{"compound": "wurtzite MgO with 6 Be for Mg in 16 formula units", "system": "one quasi-random cell, stress-free, space group P1", "method": "r2SCAN+rVV10", "remark": "not checked against measurements; the wurtzite cell's phonons weren't tested", "mean bond length of Be [Å]": 1.673, "effective coordination number of Be": 3.8, "mean bond length of Mg [Å]": 1.956, "effective coordination number of Mg": 4.1}
{"compound": "TiO2:Be,W (α-PbO2 type, 1 Be_Ti + 1 W_Ti per 8 f.u.)", "system": "lowest-energy config. found, stress σ = 0, s.g. P1", "method": "r2SCAN+rVV10", "remark": "not checked against measurements; the α-PbO2-type cell is partly reconstructed; the α-PbO2-type cell's phonons weren't tested", "mean bond length of Be [Å]": 1.655, "effective coordination number of Be": 3.8, "mean bond length of Ti [Å]": 1.938, "effective coordination number of Ti": 5.5, "mean bond length of W [Å]": 1.899, "effective coordination number of W": 5.6}
{"compound": "Be-alloyed rock-salt MgO containing 2 Be in place of Mg per 16 formula units", "system": "single SQS, (111) film under -1% biaxial strain, space group P1", "method": "r2SCAN+rVV10", "remark": "not checked against measurements", "mean bond length of Be [Å]": 1.634, "shortest bond of Be [Å]": 1.597, "effective coordination number of Be": 3, "largest displacement of Be from its ideal site [Å]": 0.74, "mean bond length of Mg [Å]": 2.072, "shortest bond of Mg [Å]": 1.982}
{"compound": "180° polarization domain wall on (31-40) in wurtzite-structure BeO", "system": "IDB* model, kink interval 3½ cells, step mechanism: kink motion", "method": "r2SCAN+rVV10", "mean bond length of Be (inside a domain) [Å]": 1.642, "mean bond length of Be (at the wall) [Å]": 1.637, "mean bond length of Be (at the moving wall's transition state) [Å]": 1.634}